First-principles data

## the reaction Ru(Me-amd)2(CO)2* → Ru(CH3NC(CH3)NCH2)(Me-amd)(CO)2* + H* on Ru(0001) precovered with 5.0 H per nm², 1.59 nm² cell, Me-amd: N,N'-dimethylacetamidinate
harmonic transition-state theory on r2SCAN+rVV10//rev-vdW-DF2 results
remark: the same calculation in rev-vdW-DF2 missed its lab check on clean surfaces' barriers; the search may have missed a lower arrangement of the layer; may be too fast, as any rise to the separated fragments isn't counted
log10 of the forward rate constant in s⁻¹ at 200 °C: 7.6
log10 of the forward rate constant in s⁻¹ at 300 °C: 8.7
log10 of the forward rate constant in s⁻¹ at 400 °C: 9.4
log10 of the reactive uptake coefficient at 300 °C, excluding site blocking by the layer: 0.0